{"formula": "Cr4K2O13", "sg": "#5", "case": "nonmagnetic calculation", "xc": "DFT-r2SCAN", "density [g/cm³]": 2.45, "cohesive energy [eV/atom]": 4.61, "measured": "Cr4K2O13 (Pc): density = 2.66 g/cm³ (X-ray density, X-ray diffraction)"}
{"formula": "La3GaI4", "sg": "Immm", "xc": "rev-vdW-DF2", "density [g/cm³]": 5.39, "energy above competing phases [meV/atom]": 84, "states at Fermi level [per eV per atom]": 0.30}
{"formula": "SrLiSb", "sg": "#62", "xc": "DFT-PBE", "density [g/cm³]": 4.33, "energy above competing phases [meV/atom]": -80, "cohesive energy [eV/atom]": 2.94}
{"formula": "SnI2", "sg": "#12", "xc": "r²SCAN+rVV10", "density [g/cm³]": 5.38, "energy above competing phases [meV/atom]": -182, "cohesive energy [eV/atom]": 2.64, "measured": "density = 5.28 g/cm³ (monoclinic), cohesive energy = 2.27 eV per atom (heats of formation)"}
{"formula": "Ga4Ru7Fe4Re", "sg": "#215", "xc": "DFT-r2SCAN", "density [g/cm³]": 10.96, "energy above competing phases [meV/atom]": 39, "cohesive energy [eV/atom]": 5.28, "states at Fermi level [per eV per atom]": 0.55}
{"formula": "ZnNi2Co3", "sg": "#12", "xc": "r²SCAN+rVV10", "density [g/cm³]": 9.14, "energy above competing phases [meV/atom]": 116, "cohesive energy [eV/atom]": 4.40, "states at Fermi level [per eV per atom]": 0.84}
{"formula": "Th2Au", "sg": "I4/mcm", "xc": "DFT-r2SCAN", "density [g/cm³]": 13.08, "energy above competing phases [meV/atom]": -15, "cohesive energy [eV/atom]": 5.56, "states at Fermi level [per eV per atom]": 1.14}
{"formula": "TlNdSe2", "sg": "R-3m", "xc": "r²SCAN+rVV10", "density [g/cm³]": 6.90, "energy above competing phases [meV/atom]": -29}
{"formula": "CuLuGe", "sg": "#186", "xc": "DFT-r2SCAN", "density [g/cm³]": 9.76, "cohesive energy [eV/atom]": 4.74, "states at Fermi level [per eV per atom]": 0.12}
{"formula": "Nd2O3", "sg": "P-3m1", "xc": "DFT-r2SCAN", "density [g/cm³]": 7.23, "energy above competing phases [meV/atom]": 6, "measured": "density = 7.24 g/cm³ (hexagonal, 298 K)"}
{"formula": "InFe2Li3O6", "sg": "#12", "xc": "r²SCAN+U", "density [g/cm³]": 4.87, "energy above competing phases [meV/atom]": 43}
{"formula": "Ta2Be10C7", "sg": "P-3m1", "xc": "r²SCAN+rVV10", "density [g/cm³]": 6.09, "energy above competing phases [meV/atom]": 14, "cohesive energy [eV/atom]": 6.14, "states at Fermi level [per eV per atom]": 0.08}